1. amorphous Al2O3 with 7.2 OH per nm², surface Al atom (bonded to 5 O; 3.2 Å below the surface's top heavy atom; one of 3 alike): HSE06 ΔSCF on r²SCAN+rVV10 geometries (remark: one small patch, and a learned potential made the glass; the surface is metastable, as it has a lower form; its calibration, in a metal, may not carry over) core-level Al 2p3/2 binding energy (from the vacuum level, calibrated to one measured line) 79.81 eV